First-principles data

Within HSE06, Ti4NiAu (space group P4/mmm, tetragonal) is found to have a ΔHf of -0.32 eV/atom. LiZnP (space group P63mc, hexagonal) was studied in PBEsol, where its ΔHf equals -0.53 eV/atom. SrYAgS3 (space group Cmcm) was studied in r²SCAN, where its ΔHf equals -1.88 eV/atom. Within MS2, NaLiMgSe2 (space group I-4m2, tetragonal) (remark: doubtful: it includes the strain energy of another functional's geometry) is found to have a ΔHf of -1.21 eV/atom. NbNiCu2 (space group P4mm, tetragonal) was studied in r²SCAN, where its ΔHf equals 0.00 eV/atom. Within PBEsol, SrCaNBr (space group P63mc, hexagonal) is found to have a ΔHf of -1.47 eV/atom. 2H-AuAlO2 was studied in LDA, where its ΔHf equals -2.16 eV/atom. Ta6TeS3 (space group Amm2) was studied in r2SCAN+D3(BJ), where its ΔHf equals -0.67 eV/atom. Within SCAN+rVV10, LiRhPdZn (space group F-43m, cubic) is found to have a ΔHf of -0.38 eV/atom. Mg2La3Ag (space group P4/mmm, tetragonal) was studied in r2SCAN+D3(BJ)-ATM, where its ΔHf equals -0.16 eV/atom. Within WC, InGaPAs (space group P3m1, trigonal) is found to have a ΔHf of -0.25 eV/atom. Mg2CoZn3 (space group R-3m, rhombohedral) was studied in HSE06, where its ΔHf equals 0.00 eV/atom.